Calculated properties

Sr<sub>3</sub>ZnAl<sub>4</sub> (space group Pmmn, #59), (100) surface
functional: DFT-r2SCAN
work function: 3.25 eV

Ni<sub>2</sub>(TeO<sub>3</sub>)Cl<sub>2</sub> (space group P2<sub>1</sub>/m, #11)
functional: r²SCAN+U
net moment: 0.00 μB per atom